Calculated properties

| formula | case | theory | remark | E_slab+ads − E_slab − E_ads,free [eV] |
|---|---|---|---|---|
| AlHMe2 adsorbed on bare monoclinic HfO2(-111) | associative (non-dissociative) adsorption at 0.76 nm⁻² | RPBE-D3//r2SCAN+rVV10 | not checked against measurements; counts from the monomer, though the vapour can be largely dimers | -2.27 |